Simulation summary

According to PBE0-D3(BJ), the gas-phase reaction Bi(OSiMe3)3 → Bi(OSiMe3)2 + OSiMe3 has a R(Bi-O_LG) in the reactant, LG = leaving group of 2.038 Å, a total WMBO to the leaving ligand of 0.73, a reciprocal of the compliance constant of the bond that breaks of 277 N/m, a q_Bader(LG), reactant (LG = leaving group) of -0.62 e and a non-ZPE-corrected dissociation energy to fragments in their unrelaxed geometries of 372 kJ mol⁻¹.